The (001) surface of B19 VPt [Pmma] (slab thickness = 4.7 Å) was studied in rev-vdW-DF2, where its workfunction equals 5.4 eV.

Within DFT-PBEsol, Ge1 Mn1 Ni4 Si5 [Cm] is found to have an average volume per atom of 13 Å3/atom.

Zinc-site indium (In_Zn) (next to 4 Hf, 4 Y and 3 Zn) in Hf3 Y2 Zn2 [R3m] (site fraction 1/8) was studied in DFT-r2SCAN, where its electronic DOS in a window of about ±0.4 eV centered on the Fermi energy equals 0.667 states/eV per atom.

The (110) surface of Fe1 Pt2 Zn1 [P4/mmm] (slab thickness = 7.8 Å) was studied in DFT-HSE06, where its electronic DOS in a window of about ±0.2 eV centered on the Fermi energy equals 0.270 states/eV per atom and its maximum local spin moment equals 3.505 Bohr magnetons.